{"compound": "TiN(100) (clean surface)", "system": "reaction MoCp2H2 → MoH2(C5H5)* + C5H5* (MoCp2H2 = bis(cyclopentadienyl)dihydridomolybdenum) at a full inhibitor layer of acetylacetone (enol) (bound by Hacac → C5H7O2* + ½ H2; 3.4 per nm²), less one molecule per cell,, surface cell area 1.78 nm², p = 10 Pa", "method": "transition-state theory on r²SCAN+rVV10", "remark": "not checked against measurements; a structure isn't fully relaxed; from a constrained structure, not a true saddle; its electronic state is in doubt; with estimated vibrations", "Arrhenius activation energy referenced to the adsorbed state at 250 °C [eV]": 3.75, "lg(A/s⁻¹) for the forward reaction of the adsorbed reactant, T = 250 °C": 12.3, "log10 k_fwd (k_fwd in s⁻¹, adsorbed reactant) at 250 °C": -23.9, "log10 of the reaction probability at 250 °C": -36.9}